DFT results

Within SevenNet-0 (machine-learned potential), CoFeY2Ge4 (P1, triclinic) is found to have a V/N of 18 Å3/atom.